formula & space group & system & method & remark & substitution energy E_sub [eV] \\
\hline
ZnY3N & Pnma & Zn-site Ga, 1 out of 8 & DFT (PBEsol) & - & -0.72 \\
Zn3AuRhIrZr3 & P3 & Zn-site Cd, 1 out of 9 & r2SCAN meta-GGA & - & 0.53 \\
AlB3P4 & R3m & Sb substituting for P (site 3 of 4), 1 in 16 & r2SCAN+D3(BJ) & doubtful: it includes the strain energy of another functional's geometry & 2.49 \\
Ag3SiTe4 & I-42m & Se substituting for Te, 1 in 16 & r2SCAN meta-GGA & - & -0.30 \\
MgPdNiO4 & Imma & Pt substituting for Pd, 1 in 4 & r2SCAN meta-GGA & - & -0.37 \\
zinc-blende HgSe & F-43m & Hg-site Cu, 1 out of 16 & DFT-LDA & doubtful: it includes the strain energy of another functional's geometry & 0.34 \\
NiCo4Nb & F-43m & Nb-site Ta, 1 out of 4 & r2SCAN meta-GGA & - & -0.11 \\
Zn2AgZr & P4/mmm & Zr-site Na, 1 out of 8 & DFT (PBEsol) & - & 1.66 \\
ZrMg6O8 & Fm-3m & O-site Se (5-fold site), 1 out of 32 & rMS-RPBEl & doubtful: it includes the strain energy of another functional's geometry & 4.47 \\
ZnK2Ge2O6 & C2221 & Zn-site Hg, 1 out of 4 & optB88-vdW & doubtful: it includes the strain energy of another functional's geometry & 3.00 \\
β-TiAl2O5 & - & Al-site As, 1 out of 12 & BEEF-vdW & doubtful: it includes the strain energy of another functional's geometry & 6.26 \\
PdSe6Br2 & P-1 & Br-site Cl, 1 out of 6 & r2SCAN+D3(BJ)-ATM & doubtful: it includes the strain energy of another functional's geometry & -0.13 \\